First-principles data

HSE06 predicts that Mg4TeSe3 in Pm-3m (+2% biaxial strain in the (111) plane, other dimensions held) has a computed E_gap of 1.83 eV.

LDA gives OsSb4 in C2221 a computed E_gap of 0.24 eV.

r²SCAN predicts that Mg2TeS in Cm has a computed E_gap of 2.86 eV.

HISS gives MgTi2O5 in Cmcm (on the lattice of MgHf2O5) a computed E_gap of 4.81 eV. Measurements on unstrained MgTi2O5 (pseudobrookite, Cmcm) find a band gap of 3.4 eV.

HSE12s gives Sc2TiS4 in Cmmm a computed E_gap of 0.00 eV.

HSE06 predicts that Lu2BiTe in C2/m has a computed E_gap of 0.00 eV.

optB88-vdW gives TaHfCN in R3m a computed E_gap of 0.00 eV.

optB88-vdW gives LaNiO3 in Imma a computed E_gap of 0.00 eV. When LaNiO3 (phase not stated) is measured, the band gap is 0 eV (metallic, no gap).

HSE06 predicts that Cs2Rb2NaLi3S4 in Fmm2 has a computed E_gap of 3.65 eV.

HSE06 gives Si2GeSn in Cm (-0.5% uniaxial strain along [010]) a computed E_gap of 0.37 eV.

r²SCAN gives fcc Ag (+0.8% uniaxial strain along [111]) a computed E_gap of 0.00 eV. In the lab, unstrained Ag (Fm-3m) shows a band gap of 0 eV (a metal, no gap).

HSE06 gives CsRbOsO2F4 in Cm (+3% biaxial strain in the (001) plane, other dimensions held) a computed E_gap of 3.22 eV.